First-principles data

## Al₂CO [P4̄m2, #115]
MACE-MPA-0 (machine-learned potential) results
shear modulus (Hill average): 92.75 GPa
Young's modulus (Hill average): 236.2 GPa
elastic constant C11: 346.1 GPa
elastic constant C12: 89.38 GPa
elastic constant C13: 122.3 GPa
elastic constant C33: 223.3 GPa